{"compound": "LuYSi₂O₇", "space_group": "C2", "method": "MACE-MPA-0 (machine-learned potential)", "E_form [eV atom⁻¹]": -3.43}
{"compound": "ordered Cd₀.₂₅Hg₀.₇₅S", "space_group": "P-43m", "system": "under biaxial strain of +3% in the (110) plane", "method": "Stillinger-Weber (force field)", "E_strain [meV per atom]": 15.59, "⟨σ∥⟩ (tension positive) [GPa]": 3.253}
{"compound": "W5MoN6", "space_group": "P3m1", "system": "+2% biaxial strain in the (0001) plane", "method": "PBEsol+DMFT", "largest persistent d-electron local moment in the paramagnet [Bohr magnetons]": 0.148, "largest instantaneous d-shell magnetic moment [Bohr magnetons]": 1.761, "QP mass enhancement": 1.020}
{"compound": "CrCs₂Br₆", "space_group": "Fm-3m", "method": "HSE06", "net magnetization [μB per atom]": 0.22}